When an indium dopant on a lead site (In_Pb) in PbSn2Si5 (Cm, monoclinic) (1 in 4) is calculated with PBE, the unit cell dimension a is 8.194 Å, the b is 8.428 Å, the unit-cell parameter c is 6.051 Å, the average distance from the dopant site to its 4 nearest neighbors is 2.639 Å and the per-atom volume change ΔV/V_0 is -0.684 %.

We ran r2SCAN on AlGaSbAs (Pm, monoclinic) (remark: doubtful: it includes the strain energy of another functional's geometry) and found that its heat of formation is -0.3 eV atom⁻¹.

When an indium dopant on a tin site (In_Sn) in SnZnO3 (R3c, rhombohedral) (1 in 8) is calculated with PBE (remark: doubtful: the moment doesn't fit the electron count, so bands are partly filled on this k-mesh), the total spin magnetic moment of the cell is 0.677 Bohr magnetons and the highest spin moment of any atom is 0.057 Bohr magnetons.

We ran HSE03 on a two-dimensional structure of tetradymite-type Sb2SeTe2 (2 layers) and found that its conduction band minimum below the vacuum level is 4.3 eV.